Simulation summary

## orthorhombic SrPbHf2S6 [Imm2]
r2SCAN results
ΔHf: -1.70 eV per atom

## LaPtSbO6 [P312], +1.6% biaxial strain in the (0001) plane
LDA results
ΔE vs. the undeformed cell: 5.266 meV per atom
⟨σ∥⟩ (tension positive): 4.017 GPa